With r2SCAN, we obtain for B2 CsF a net moment of 0.00 μB/atom.
With r2SCAN+U, we obtain for Y2CuTiO6 (P-6m2) a volume of 12.6 Å³/atom.
With r2SCAN, we obtain for TbPd6Au (Fm-3m) a spin polarisation of the current, negative for the minority spin of 0.0 %.
With PBE0, we obtain for BaHfWO6 (P312) an energy of formation of -2.94 eV/atom.
With HSEsol, we obtain for MgPo (P42/mnm) a theoretical least direct gap of 1.87 eV, a density of 5.14 g/cm³ and an energy above competing phases of 34 meV/atom. As measured, MgPo (NiAs type, P63/mmc) has a density of 6.7 g/cm³ (calculated from lattice parameters).
With r2SCAN+U, we obtain for LiMn2FeO4 (I-42m) a largest atomic moment of 3.96 μB, a magnetisation of 0.60 T and a lead of parallel spins over the best other order of -239 meV per magnetic atom.
Calculations on LiF·2H2O (C2) with r2SCAN+rVV10 yield a theoretical band gap of 6.23 eV.
With r2SCAN, we obtain for Ba2FeO4 (P21/c) an energy of formation of -2.44 eV/atom.
Calculations on CrTeI (Pmmn) with PBE yield a largest atomic moment of 3.02 μB, a magnetisation of 0.34 T, a size of the spin polarisation at Fermi level of 64 % and a lead of parallel spins over the best other order of 0.0 meV per magnetic atom.
Calculations on FeGaO2(OH)2 (Fdd2) with a study of an altermagnet's splitting in HSE06 (with r2SCAN+U's k-mesh correction) (remark: from a coarse k-mesh) yield a mean altermagnetic splitting in HSE06 of 0.091 eV.
Calculations on Ta3VO6 (P-1) with PBE yield a density of 8.64 g/cm³ and a cohesive energy of 7.23 eV/atom.
Calculations on Ga2P3H3 (Cc) with HSE06 yield a theoretical band gap of 2.67 eV.
Calculations on WAlB (Cmcm) with PBE yield a shear modulus of 145.8 GPa and a Young's modulus of 361 GPa.
Calculations on KH2SCl (Pmma) with r2SCAN+rVV10 yield a volume of 22.5 Å³/atom.
With r2SCAN, we obtain for Hf4Fe2In3Sn2 (P2/m) a volume of 20.1 Å³/atom.
Calculations on NiMnO3 (Cmcm) with r2SCAN+rVV10 (remark: the magnetic order is undecided) yield a largest atomic moment of 2.51 μB, a magnetisation of 0.26 T and a lead of parallel spins over the best other order of -37.4 meV per magnetic atom. Experimentally, NiMnO3 (R-3) has an ordered moment of 2.2 μB (for Mn, neutron diffraction). Experimentally, NiMnO3 (ilmenite, R-3) has a saturation magnetisation of 0.126 T (298 K).